{"compound": "1L GeS on a Tl(0001) electrode", "method": "r²SCAN+rVV10", "energy per unit area to separate the interface into unrelaxed slabs [J/m^2]": 0.480, "interlayer distance [Å]": 3.02, "work function Φ of the contact [eV]": 3.62, "vacuum level shift on adding the 2D layer [eV]": 0.323}
{"compound": "1L TiS3 on a ZrSiTe electrode", "method": "r²SCAN+rVV10", "energy per unit area to separate the interface into unrelaxed slabs [J/m^2]": 0.293, "interlayer distance [Å]": 3.49, "work function Φ of the contact [eV]": 4.89, "vacuum level shift on adding the 2D layer [eV]": 0.192}